With PBEsol, we obtain for Zr4O7Te [Pmm2, #25] (-1.2% strain applied along the [010] axis) an energy relative to the unstrained cell of 1.124 meV/atom and a uniaxial stress, positive in tension of -2.162 GPa.